1. gas-phase abstraction Rh(EtCp)(cod) + CH3 → Rh(cyclo[CH2CH2CHCHCH2CHCHCH])(EtCp) + CH4, cod: 1,5-cyclooctadiene: ωB97M-V//ωB97X-D3(BJ) (remark: this method missed its lab check on activation energies) enthalpy barrier at 298 K with respect to the free reactants on the doublet potential energy surface 34.4 kJ mol⁻¹
2. wurtzite AlN (space group P63mc), C on Al's site, net spin 0 μB at charge -1 and 1 μB at charge -2, in a metastable form at charge -1: DD-r²SCAN (remark: it has rearranged away from the named sites; one charge is never the lowest (negative U); one vibration describes it poorly; such values missed their lab check) dimensionless Huang–Rhys coupling constant S for the defect relaxing in charge state -1 from its charge -2 geometry 22, 1D effective phonon energy ħΩ, charge -1, -1/-2 CCD 68 meV, 1D effective phonon energy ħΩ, charge -2, -1/-2 CCD 42 meV
3. single interstitial Co atom in a-LaAlO$_3$, charge +2, Fermi level at mid-gap, mean over cells' lowest sites: r²SCAN (remark: not checked against measurements; a learned potential made the glass) heat of solution relative to bulk Co 0.92 eV, E$_{sol}$ vs. isolated Co atom -3.71 eV
4. a-InGaZnO (In:Ga:Zn = 3:2:1), In atom (bonded to 6 O; 2.96 Å from the defect) at interstitial H (charge -1; as a hydroxyl; nearest metals Zn at 2.2 Å, Zn at 2.4 Å, Zn at 2.5 Å, In at 3.0 Å and In at 3.1 Å): HSE06 on r²SCAN geometries (remark: such values missed their lab check, which had only other elements; a learned potential made the glass; the structure isn't a minimum in HSE06; it may ionize in a larger cell; metals trap two of the electrons, and in HSE06 such forms are almost never as stable as charge +1; the sign means little, as η is near 1) C_Q (e²qQ/h) of ¹¹⁵In 229 MHz